DFT results

| Formula | Space group | System | Functional | Remark | Result |
|---|---|---|---|---|---|
| hexagonal Al$_2$NP | P-6m2 | - | optB88-vdW | doubtful: it includes the strain energy of another functional's geometry | formation enthalpy -0.09 eV per atom |
| orthorhombic Sr$_2$HfTiO$_6$ | Amm2 | -1% isotropic strain within the (001) plane | DFT (PBE) | doubtful | reciprocal of the direction-averaged inverse hole effective mass 1.387 mₑ |